Computed values

orthorhombic SrLaInS4 in Pmc21, no. 26
functional: r2SCAN+rVV10
heat of formation: -1.9 eV per atom

monoclinic LiCdInS3 in C2/m, no. 12
functional: HSE06+D3
heat of formation: -0.9 eV per atom

orthorhombic Ca4P2S in Cmmm, no. 65
functional: r²SCAN
heat of formation: -1.5 eV per atom

orthorhombic NaMgSCl in Pnma, no. 62
functional: SCAN
heat of formation: -1.8 eV per atom

triclinic ZnIn6Al2SnN10 in P1, no. 1
functional: r²SCAN
heat of formation: -0.4 eV per atom

trigonal CsAlTaSi2N5 in P3m1, no. 156
functional: r2SCAN+rVV10
heat of formation: -1.2 eV per atom

LiMg2AlF8 in P-421m
functional: r²SCAN
heat of formation: -3.7 eV per atom

rhombohedral KZr4N5 in R-3m, no. 166
functional: r2SCAN+rVV10
heat of formation: -1.8 eV per atom

rhombohedral Ti4C3N in R-3m, no. 166
functional: LDA
heat of formation: -1.3 eV per atom

orthorhombic La2Ni2Zn in Immm, no. 71
functional: r²SCAN
heat of formation: -0.3 eV per atom

orthorhombic Ag2AuSb in Cmcm, no. 63
functional: r²SCAN
heat of formation: 0.0 eV per atom

monoclinic SbAsO4 in P21/m, no. 11
functional: r²SCAN
heat of formation: -1.4 eV per atom